Computed values

| Crystal | Space group | System | Theory | Remark | Result |
|---|---|---|---|---|---|
| monoclinic strontium orthosilicate | - | Ga<sub>Si</sub> center, 1 out of 4 | r2SCAN meta-GGA | - | cell length a 5.742 Å; unit-cell edge length b 7.164 Å; lattice parameter c 11.12 Å; average of the 4 shortest interatomic distances from the doping site 1.841 Å; change in average atomic volume 3.051 % |
| ZnBi<sub>2</sub>O<sub>4</sub>(010) surface | C2/m, monoclinic | 5.1-Å-thick slab | HSE12s+SOC | - | IP 5.89 eV |
| Ti3Nb2W2N7 | P3m1 | Hf substituting for W (site 2 of 2), 25% Hf | rVV10 | - | density of states within about 0.4 eV of the Fermi energy 0.448 states/eV per atom |
| Al6PAs5 | P-4m2 | neutral Al vacancy (site 2 of 3), 48-atom cell | DFT (PBEsol) | doubtful: the cell, or its vacuum, may be too small for this result | mean outward displacement of first-shell atoms from the defect site 0.247 Å; maximum change in position of a host atom 0.749 Å |